{"formula": "Si(110) with a single hydrogen atom chemisorbed on each first-layer silicon atom", "case": "etch step H2O2(g) → H2O (near the surface, with no covalent bond to it) + O (on the site's own Si and its neighbour Si), with the surface's Si-Si (the named bond) parted (the first reaction of H2O2 near the Si-Si chain bond of (*Si)(*SiH)Si(OH)2; once the site has reacted with 1 H2O), 1.25 nm² slab model", "xc": "r2SCAN+rVV10", "TS bond distance of the O–O bond cleaved in the reaction [Å]": 1.68, "lower bound on the imaginary frequency of the transition state [cm-1]": 333}